Cd₂Gd(112̄0) surface [#191], 9.8 Å thick by DFT (PBEsol) -> mean nearest-neighbour (NN) spacing 2.987 Å, extent of the slab's atomic coordinates along the surface normal 7.596 Å, shortest interatomic distance d_min 2.792 Å
Al₂Ga₃PSb₄(112̄0) surface [#160], 4.2 Å thick by r2SCAN meta-GGA -> mean nearest-neighbour (NN) spacing 2.514 Å, extent of the slab's atomic coordinates along the surface normal 2.865 Å, shortest interatomic distance d_min 2.291 Å
IrRhAl4 [C2/m], (010) surface, 5.4 Å film by r2SCAN meta-GGA -> mean nearest-neighbour (NN) spacing 2.575 Å, extent of the slab's atomic coordinates along the surface normal 3.519 Å, shortest interatomic distance d_min 2.500 Å
Al₄CuAg₂Ir(112̄0) surface [#156], 6.3 Å thick by r2SCAN meta-GGA -> mean nearest-neighbour (NN) spacing 2.511 Å, extent of the slab's atomic coordinates along the surface normal 4.865 Å, shortest interatomic distance d_min 2.393 Å
InPtTh(101̄0) surface [#189], 6.5 Å thick by r2SCAN meta-GGA -> mean nearest-neighbour (NN) spacing 2.862 Å, extent of the slab's atomic coordinates along the surface normal 5.046 Å, shortest interatomic distance d_min 2.731 Å
Bi₂ZnO₆(101̄1) surface [#162], 9.7 Å thick by HSE06 hybrid DFT -> mean nearest-neighbour (NN) spacing 2.048 Å, extent of the slab's atomic coordinates along the surface normal 9.102 Å, shortest interatomic distance d_min 1.980 Å
GaInPd₂(110) surface [#123], 6.5 Å thick by r2SCAN meta-GGA -> mean nearest-neighbour (NN) spacing 2.650 Å, extent of the slab's atomic coordinates along the surface normal 4.737 Å, shortest interatomic distance d_min 2.526 Å
RhYGe(110) surface [#62], 9.1 Å thick by r2SCAN meta-GGA -> mean nearest-neighbour (NN) spacing 2.595 Å, extent of the slab's atomic coordinates along the surface normal 8.566 Å, shortest interatomic distance d_min 2.374 Å